Formula; System; Method; Remark; Result
InGaZnO₄ (amorphous, low density, 5.53 g/cm³); Ga atom (bonded to 4 O at 1.81 to 1.93 Å), defect-free, quenched sample 3; r2SCAN with semicore states; "such values missed their lab check; a learned potential made the glass"; NQCC C_Q for Ga-71 -26.5 MHz
amorphous In-Ga oxide (In:Ga = 1:5); Ga atom (bonded to 4 O at 1.84 to 1.87 Å), defect-free, quenched sample 2; HSE06 on r2SCAN geometries; "such values missed their lab check; a learned potential made the glass"; NQCC C_Q for Ga-71 -6.1 MHz
amorphous Ga₂O₃; "Ga atom (bonded to 5 O; 3.53 Å from the defect) at interstitial H (charge -1; as H on metal; nearest metals Ga at 1.7 Å, Ga at 1.8 Å, Ga at 2.6 Å, Ga at 3.2 Å and Ga at 3.4 Å)"; r2SCAN; "such values missed their lab check; a learned potential made the glass; usually not the lowest form at this charge"; "NQCC C_Q for Ga-71 9.6 MHz; asymmetry parameter η of the electric field gradient tensor 0.82"
amorphous multicomponent oxide with In, Ga and Zn cations in a mole ratio of 1:2:1; "Ga atom (neighbours O at 1.85, 1.86 and 1.93 Å; H at 1.54 Å; nearest metal Ga at 2.86 Å; 1.54 Å from the defect) at interstitial H (charge -1; as H on metal; nearest metals Ga at 1.5 Å, Ga at 2.7 Å, In at 2.8 Å, Ga at 3.0 Å and Ga at 3.0 Å)"; HSE06 on r2SCAN geometries; "such values missed their lab check; a learned potential made the glass; usually not the lowest form at this charge; includes a lasting rearrangement of the glass"; "NQCC C_Q for Ga-71 25.0 MHz; asymmetry parameter η of the electric field gradient tensor 0.69"
amorphous Ga-Zn oxide (Ga:Zn = 5:1); "Ga atom (bonded to 4 O; 3.82 Å from the defect) at interstitial H (charge +1; as a hydroxyl; nearest metals Ga at 2.4 Å, Ga at 2.6 Å, Ga at 2.6 Å, Ga at 2.8 Å and Ga at 3.4 Å)"; LAK on r2SCAN geometries; "such values missed their lab check; a learned potential made the glass; includes a lasting rearrangement of the glass"; NQCC C_Q for Ga-71 21.6 MHz
amorphous multicomponent oxide with In, Ga and Zn cations in a mole ratio of 2:2:1; Ga atom (bonded to 5 O at 1.85 to 2.04 Å) (the higher in coupling of 2 such), defect-free, quenched sample 6; LAK on r2SCAN geometries; "such values missed their lab check; a learned potential made the glass; the sign means little, as η is near 1"; NQCC C_Q for Ga-71 -16.9 MHz
non-crystalline In-Ga oxide of metal composition In:Ga = 1:1; Ga atom (bonded to 5 O at 1.82 to 2.22 Å), defect-free, quenched sample 2; r2SCAN with semicore states; "such values missed their lab check; a learned potential made the glass; the sign means little, as η is near 1"; NQCC C_Q for Ga-71 -24.3 MHz
amorphous multicomponent oxide with In, Ga and Zn cations in a mole ratio of 1:1:2; Ga atom (bonded to 4 O at 1.78 to 1.93 Å), defect-free, quenched sample 5; r2SCAN; "such values missed their lab check; a learned potential made the glass"; "NQCC C_Q for Ga-71 -24.1 MHz; asymmetry parameter η of the electric field gradient tensor 0.49"
amorphous multicomponent oxide with In, Ga and Zn cations in a mole ratio of 1:3:2; "Ga atom (bonded to 5 O; 3.39 Å from the defect) (the lower in coupling of 2 such) at interstitial H (charge +1; as a hydroxyl; nearest metals Ga at 2.5 Å, Zn at 2.7 Å, In at 2.8 Å, Ga at 3.4 Å and Ga at 3.4 Å)"; LAK on r2SCAN geometries; "such values missed their lab check; a learned potential made the glass"; NQCC C_Q for Ga-71 -18.7 MHz
amorphous In-Ga-Zn oxide (In:Ga:Zn = 3:1:2); "Ga atom (bonded to 4 O; 2.77 Å from the defect) at an O vacancy holding two H (charge 0; as two H on metals; the missing O was bonded to 2 In and 1 Ga; nearest metals In at 1.8 Å, Ga at 2.1 Å, In at 2.4 Å, Ga at 3.1 Å and Zn at 3.4 Å)"; r2SCAN; "such values missed their lab check; a learned potential made the glass; includes a lasting rearrangement of the glass"; "NQCC C_Q for Ga-71 18.9 MHz; asymmetry parameter η of the electric field gradient tensor 0.80"